First-principles data

According to DFT-HSE06, MgPbS2 in Pmc21 (on the lattice of MgHgS2) has a calculated minimum direct band gap of 1.601 eV.